| crystal | space group | method | calculated derivative of the energy gap with respect to ln V [eV] | bandgap shift per unit pressure [meV per GPa] | calculated dE_g^dir/d ln V [eV] |
|---|---|---|---|---|---|
| lanthanum aluminum rhodium oxide La₂AlRhO₆ | P2₁/c | DFT-r2SCAN | -3.35 | 17.7 | -3.35 |
| actinium titanium oxide Ac₂TiO₅ | Pna2₁ | DFT-r2SCAN | -0.37 | 3.7 | -0.84 |
| ZrTaVIr₃Sn₂Bi | Cm | DFT-r2SCAN | -0.57 | 3.4 | -1.42 |
| zinc beryllium sulfide ZnBeS₂ | I4̄2d | r2SCAN+rVV10 | 2.41 | -26.9 | 2.41 |